{"formula": "single HCl molecule on freestanding single-layer 1H-MoS2 with a V_MoS6 vacancy complex (one Mo and all six neighbouring S removed)", "xc": "RPBE-D3(0) on r²SCAN+rVV10 geometries", "remark": "r2SCAN+rVV10 missed its lab check on the few such cases measured; the empty opening is metastable; one such state, which may not be the lowest", "energy relative to the free gas (dissociated and chemisorbed) [eV]": -3.24}